Computed values

compound & space group & theory & remark & calculated band gap E$_g$ [eV] \\
\hline
Br$_4$In$_3$Rb & Cmmm, No. 65 & r²SCAN+rVV10 & - & 1.64 \\
SrCa2S3 & Immm & HSE06 & - & 3.42 \\
Ca$_2$Si$_3$Zn$_2$ & Cmcm, No. 63 & r2SCAN & - & 0.00 \\
BrMoO$_4$Sm & P-1, No. 2 & HSE06 & 4f levels left out & 2.89 \\
SnSr$_4$Te$_5$ & I4/mmm, No. 139 & HSE06 & - & 1.22 \\
BaCaGa$_4$O$_8$ & Imm2, No. 44 & GW (G₀W₀@r²SCAN) & - & 5.81 \\
B$_2$CaNi$_3$ & P6/mmm, No. 191 & r2SCAN & - & 0.00 \\
Zn4FeSe5 & Cm & HSE06 & - & 2.61 \\
MoSeCl3 & C2/c & HSE06 & - & 2.67 \\
Ag$_4$CaLa$_5$ & P4/mmm, No. 123 & r2SCAN & - & 0.00 \\
AtFSr & P4/nmm, No. 129 & r²SCAN+rVV10 & - & 3.90 \\
SrCaCd2F8 & I-4m2 & HSE06 & - & 6.48 \\